First-principles data

crystal	case	method	remark	specific resistance added to the clean boundary's [fΩ m²]	specific resistance [fΩ m²]	mean electron reflection probability (incident from the (-2 -13 5) grain) [%]	mean electron reflection probability (incident from the (-3 -3 2) grain) [%]	Landauer conductance per area [×10¹⁵ S/m²]
interstitial C at the asymmetric 33.6° grain boundary (-2 -13 5)/(-3 -3 2) (Σ33) in bcc Mo	site ranked 24 of 76 from the most stable by a learned potential, 0.72 solute atoms per nm²	PBEsol + Landauer transport	the same calculation in r2SCAN missed its lab check on pure metals' clean boundaries	0.062	0.875	52.7	51.9	0.5982